| crystal | symmetry | theory | result |
|---|---|---|---|
| NaCa₃PtO₆ | R3̄c | r2SCAN | plasma frequency ωp 1.02 eV; square root of the mean-square Fermi velocity 1.34 ×10⁵ m/s; figure of merit ρ0λ 69.0 ×10⁻¹⁶ Ω m²; smallest principal plasma frequency 0.91 eV; highest plasma frequency ωp in any direction 1.07 eV; ρλ along the most favorable axis 61.4 ×10⁻¹⁶ Ω m² |
| ScCo | Pm3̄m | r2SCAN | Fermi-level density of states 0.29 per eV per atom |